Simulation summary

| formula | space group | case | functional | result |
|---|---|---|---|---|
| triclinic Si<sub>6</sub>C<sub>5</sub>Ge | P1 | neutral Si monovacancy (site 4 of 6), 36-atom supercell | DFT-LDA | density of states within about 0.4 eV of the Fermi level 0.179 states/eV per atom |
| CuAu-ordered silver indium selenide | - | neutral F interstitial defect, relative to the pure elements, supercell of 32 atoms | SevenNet-l3i5+D3(BJ) (machine-learned potential) | formation energy -1.36 eV |
| monoclinic PtPdNi<sub>2</sub>Si<sub>3</sub>Ge | Pm | - | DFT (PBE) | density of states within about 0.4 eV of the Fermi level 0.309 states/eV per atom |
| Ti6VW3Si6 | P312 | - | PET-MAD-S 1.6 (machine-learned potential) | volume 14.9 Å³/atom |
| mercury telluride | - | film, in (110) orientation,, ≈7 Å thick, Te → Se substitution at the outermost Te sites | HSE06@PBE | electron affinity 4.82 eV |
| triclinic Co<sub>4</sub>NiSi<sub>10</sub> | P-1 | neutral Si monovacancy (site 5 of 5), 30-atom supercell | r2SCAN meta-GGA | density of states within about 0.4 eV of the Fermi level 0.314 states/eV per atom |
| Ag2CuSn | P21/m | (010) surface, 9.1 Å film | DFT (PBEsol) | work function 4.54 eV |
| tetragonal scandium tantalate | I-4m2 | - | LDA (VWN) | theoretical widest gap near the Fermi level 2.654 eV; theoretical gap between filled and empty levels 2.654 eV |